Calculated properties

Zn-doped Σ3 (111)[1-10] coherent twin grain boundary of fcc Rh, number of solute atoms per unit GB area = 1.33 nm⁻² by r2SCAN meta-GGA (remark: this method missed its lab check) → minimum segregation energy over all sites, relative to the most stable bulk Rh site (negative if bound) -0.10 eV